DFT results

V_O + N near the interface of a-Al2O3 on a-InGa3Zn2O8, z = 0.4 Å into amorphous Al2O3, with z = 0 at interface 2 / HISS (remark: one site in one model; a metastable level in HSE06; the same calculation in HSE06 missed its lab check) / transition level above valence band of amorphous InGa3Zn2O8 (0/-1): 2.38 eV
an O vacancy with added 2 F near the interface of amorphous HfO2 on amorphous InGa3Zn2O8, 2.0 Å into the amorphous HfO2 from interface 1 / r2SCAN (remark: one site in one model; the glass itself may hold the carrier; includes a wider rearrangement of the stack; the same calculation in HSE06 missed its lab check) / transition level above valence band of amorphous InGa3Zn2O8 (+2/0): 0.77 eV